- hexagonal ordered Ge1.5Si1.5N4 [#174], neutral Ge vacancy defect (VGe), 42-atom simulation cell, with respect to the elemental phases: MACE-MPA-0+D3(BJ) (machine-learned potential) formation energy 9.25 eV
- CsCl-type cobalt monoaluminide: PBE lattice parameter a 2.851 Å, mass per unit volume 6.155 g/cm3, average nearest-neighbor distance 2.469 Å, shortest interatomic contact 2.469 Å; vs experimental value: a = 2.854 Å (β), density 6.14 g/cm³ (B2, from lattice parameters)